Simulation summary

PdAu2Bi4 (space group R-3m, no. 166) | r2SCAN+rVV10 | product of resistivity and electron mean free path along the least favourable axis: 14.1 ×10⁻¹⁶ Ω m²